Calculated properties

compound & space group & system & functional & remark & γ_surf [J m⁻²] \\
\hline
ordered In0.6Ga0.4As0.6Sb0.4 & R3m & (11-20) face, film thickness 8.6 Å & PBEsol & - & 0.46 \\
ordered Al0.75In0.25 & I4/mmm & (100) face, film thickness 6.3 Å & PET-OMat-S (machine-learned potential) & - & 0.55 \\
HfTaNbC3 & Imm2 & (010) face, film thickness 11.2 Å & PET-OMAD-S (machine-learned potential) & - & 1.68 \\
Co4Pd & Immm & (010) face, film thickness 3.5 Å & PBE & - & 2.13 \\
NbN & I41md & (110) face, film thickness 4.1 Å & r2SCAN & - & 2.84 \\
NbMoAs2 & P-6m2 & (11-20) face, film thickness 7.9 Å & PBEsol & - & 1.41 \\
B2 RuZr & Pm-3m & (110) face, film thickness 9.1 Å & PBE & doubtful: it includes the strain energy of another functional's geometry & 2.07 \\
Ga4Al2Sb3As3 & Cm & (010) face, film thickness 6.3 Å & PBE & doubtful: it includes the strain energy of another functional's geometry & 0.57 \\